First-principles data

formula, symmetry, system, functional, theoretical bandgap energy [eV], experiment
SnNbSSe3, P3m1, -, rVV10, 0.0, -
Al2ZnAgLa, I-4m2, -, r²SCAN+D4, 0.0, -
L12 AlPt3, -, "(001) biaxial strain, ε = -2.4%", OFR2, 0.0, -
Rh2MoZr3, P4/mmm, -, hybrid DFT (HSE06), 0.0, -
BaPb2F6, Immm, at 2.5 GPa, r²SCAN0, 6.8, -
Al2S3, Imm2, same cell size and shape as Al2Se3, DFT-PBEsol, 2.1, unstrained Al2S3 (wurtzite): band gap 4.1 eV (298 K)
Pb2Cl5F, I4mm, -, hybrid DFT (HSE06), 2.0, -
CaZn3Ga, I4mm, -, HISS+SOC, 0.0, -
Na2Pd3O4, Immm, "+2% uniaxial strain along [001], other dimensions held", optPBE-vdW, 0.3, -
Bi3ScAs4O16, P2, -, DFT (r2SCAN), 3.5, -
AlPd2Y, P6_3/mmc, external pressure of 12 GPa, HSE12, 0.0, -
Cd2PbSrO2S2, P3m1, same cell size and shape as SrPbZn2O2S2, DFT (LDA), 1.7, -
ZnCo4Sc, F-43m, +3% axial strain in the [111] direction, hybrid DFT (HSE06), 0.0, -
GaMg2PN4, Pmn2_1, -, hybrid DFT (HSE06), 4.1, -
MgLuZn, P-62m, -, vdW-DF-cx, 0.0, -
LiTiNO, P-6m2, on the lattice of LiHfNO, DFT (LDA), 0.5, -
Ta8Ag, I4/mmm, -, HSE03, 0.0, -
Mg3AlB8, P6/mmm, -, DFT (LDA), 0.0, -
Cu2RhHf3, P4/mmm, -, TM, 0.0, -
MgTiAu2Si2, P-6m2, on the lattice of MgScAu2Si2, DFT (r2SCAN), 0.0, -
RhZnF6, R-3, -, DFT (r2SCAN), 0.4, -
Hg2Pb3Se5, R3m, -, GW (G₀W₀@r²SCAN), 0.9, -
AlGaIn3Sb5, Cm, -, r²SCAN+SOC, 0.2, -
ordered MgSe0.5Te0.5, P3m1, "(0001) biaxial strain, ε = -1%", GW (G₀W₀@PBEsol), 3.0, -